{"compound": "monoclinic ordered HfSSe₀.₆Te₀.₄", "space_group": "#8", "system": "nanosheet, 2 monolayers", "method": "r²SCAN+D3(BJ)", "cleavage energy [J/m2]": 0.34}